formula  symmetry  system  method  remark  net magnetic moment of the simulation cell (spin only) [μB]  highest spin moment of any atom [μB]
Na2Sr2CS  P-6  Br substituting for S (site 2 of 3), 1 in 6  DFT-PBEsol  doubtful: the moment doesn't fit the electron count, so bands are partly filled on this k-mesh  0.558  0.015
MnSe  P-3m1  neutral O interstitial, 36-atom cell  LAK  -  0.001  4.276
CrO$_3$  No. 40  neutral chromium vacancy ($\mathrm{V_{Cr}}$), 32-atom cell  rVV10  -  0.000  0.406
beta-N$_4$Sn$_3$  -  carbon atom occupying a nitrogen lattice site ($\mathrm{C_{N}}$) (site 2 of 2), 1 in 16  DFT-PBE  -  1  0.495
ordered W$_{0.5}$Mo$_{0.5}$O$_3$  No. 99  vanadium atom occupying a tungsten lattice site, 1 in 4  vdW-DF-C09  doubtful: the cell's symmetry or starting geometry may have kept it from a lower structure  0.105  0.010
stishovite (O$_2$Si)  No. 136  neutral silicon vacancy ($\mathrm{V_{Si}}$), 24-atom cell  DFT-PBEsol  doubtful: the moment doesn't fit the electron count, so bands are partly filled on this k-mesh  3.04  0.421
BeNaSb  No. 194  neutral antimony vacancy ($\mathrm{V_{Sb}}$), under -1.6% of biaxial strain in the (0001) plane, 24-atom cell  LDA (VWN)  doubtful  0.000  0.000
Ge3Si3N8  R3  O substituting for N (next to 3 Ge), 1 in 16  PBE+D3(BJ)  doubtful  0.407  0.024
Ge2SiN4  Cc  neutral Si vacancy, 28-atom cell  DFT-PBE  -  4  0.257
GaInO$_3$  No. 155  neutral gallium vacancy ($\mathrm{V_{Ga}}$), 40-atom cell  DFT-PBE  -  3  0.316
sulvanite Cu$_3$NbS$_4$  No. 215  neutral niobium vacancy ($\mathrm{V_{Nb}}$), 32-atom cell  optB88-vdW  -  0.998  0.163
rock-salt MgO  -  gold atom occupying a magnesium lattice site ($\mathrm{Au_{Mg}}$), 6.25% Au  DFT-PBEsol  -  0.999  0.491
LiZnP  F-43m  Ga substituting for Zn, 6.25% Ga  PBE+D3  doubtful: the moment doesn't fit the electron count, so bands are partly filled on this k-mesh  0.703  0.151
BiSbTe3  -  Sn substituting for Sb in a sheet, 1 in 4  DFT-PBE  doubtful  0.000  0.000
I$_2$SSb$_2$Se  No. 31  neutral antimony vacancy ($\mathrm{V_{Sb}}$) (5-fold site), 24-atom cell  PBE+D3(BJ)  -  0.998  0.134
Ge$_2$N$_8$Si$_3$Sn  No. 5  neutral germanium vacancy ($\mathrm{V_{Ge}}$), 28-atom cell  DFT (LDA)  -  4  0.283
demicheleite-(I) (BiIS)  -  phosphorus atom occupying a sulfur lattice site ($\mathrm{P_{S}}$), 1 in 8  PBE+D3(BJ)  -  1  0.213
GeSi2N4  Cc  neutral Si vacancy (site 1 of 2), 28-atom cell  PBE+D3  -  4  0.770
SnSi3O8  Immm  Bi substituting for Sn, 1 in 4  r2SCAN+D3(BJ)  -  1  0.154
Al$_2$GaInN$_4$  No. 8  carbon atom occupying a nitrogen lattice site ($\mathrm{C_{N}}$) (site 1 of 8), 1 in 16  DFT (r2SCAN)  -  1  0.331
AsMgNa  No. 129  neutral arsenic self-interstitial ($\mathrm{As_{i}}$), under -2.4% of biaxial strain in the (001) plane, 24-atom cell  revPBE+D3(BJ)  doubtful  0.098  0.043
H2MnO2  C2/m  Cu substituting for Mn, 1 in 6  rev-vdW-DF2  -  4  4.458
ordered WS$_{1.5}$Se$_{0.5}$  No. 156  arsenic atom occupying a selenium lattice site ($\mathrm{As_{Se}}$), 1 in 4  PBE+D3(BJ)  doubtful: the moment doesn't fit the electron count, so bands are partly filled on this k-mesh  0.655  0.081
ordered Si$_{0.5}$Ge$_{0.5}$  No. 160  manganese atom occupying a silicon lattice site ($\mathrm{Mn_{Si}}$) (next to 1 Ge and 3 Si), under +2.4% of biaxial strain in the (0001) plane ({111} on the underlying cubic axes), 25% Mn  DFT-PBEsol  -  2.954  2.935